When the HfCu₂P₂(101̄1) surface (space group #164) (t_film = 8.6 Å) is calculated with MS-PBEl, the E_vac − EF is 5.16 eV.

We ran DFT-PBEsol on the (100) surface of Nb2Al3 (space group C2/m) (10.4 Å film) and found that its E_vac − EF is 4.12 eV.

We ran DFT-r2SCAN on the (10-11) surface of W6Fe7 (space group R-3m) (8.0 Å film) (remark: doubtful) and found that its E_vac − EF is 4.45 eV.

When the In₂ZnLa₃(110) surface (space group #123) (t_film = 5.3 Å) is calculated with r2SCAN+SOC, the E_vac − EF is 2.90 eV.